Within r2SCAN, C15 HfZn2 in Fd-3m is found to have a lowest ω_opt(Γ) (< 0 if imaginary) of 102.6 cm⁻¹.